MoN₂H₂ (P6₃/mmc); an optimally tuned hybrid with spin-orbit coupling; calculated energy gap 2.45 eV
Ag₃AsSe₄ (Pmn2₁); r2SCAN+rVV10; calculated energy gap 0.31 eV
Zr₃NbN₂ (Amm2); PBEsol; calculated energy gap 0.00 eV
Y9HgTaMo5O32 (P2); HSE06; calculated energy gap 2.58 eV
PrAs (Fm-3m); HSE06 (remark: 4f levels left out); calculated energy gap 0.00 eV
MgInAlS₄ (Imma); r2SCAN+rVV10; calculated energy gap 2.07 eV
HfGeO₄ (Cmmm); HSE06; calculated energy gap 3.37 eV
Ca₂Ga₂O₅ (Ima2); HSE06; calculated energy gap 4.03 eV
Nb₄CN₂ (Cmmm); r²SCAN; calculated energy gap 0.00 eV
Zn₁₃Sb₈As₂ (C2); HSE06; calculated energy gap 0.47 eV
GeTe2 (I41/acd); HSE06; calculated energy gap 1.26 eV; vs observed: GeTe2 (amorphous): optical gap 0.85 eV (film, as-deposited by vacuum evaporation, Tauc plot)
Pt3Hf3Re8Se12S16 (P-1); HSE06; calculated energy gap 0.95 eV
Ca₃Y₉Al₁₈CrSiO₄₈ (P1); r2SCAN+U; calculated energy gap 0.83 eV
TlBaLaSi3O9 (Cc); r²SCAN; calculated energy gap 4.46 eV
Sr8MnGe (P63/mmc); r²SCAN; calculated energy gap 0.00 eV
CaRh2Sb2 (P4/nmm); r²SCAN; calculated energy gap 0.00 eV